InGaZnO4 (amorphous, quench rate = 3 K/ps), Zn atom (neighbours O at 1.95, 2.00 and 2.05 Å; H at 1.75 Å; nearest metal Ga at 2.94 Å; 1.75 Å from the defect) at an O vacancy holding one H (charge +1; as H on metal; the missing O was bonded to 3 In and 1 Zn; nearest metals Zn at 2.0 Å, In at 2.0 Å, In at 2.7 Å, In at 3.1 Å and Ga at 3.3 Å) / LAK on r2SCAN geometries (remark: such values missed their lab check; a learned potential made the glass) / ⁶⁷Zn quadrupole coupling C_Q (eQV_zz/h) 23.6 MHz / quadrupolar asymmetry parameter ηQ 0.58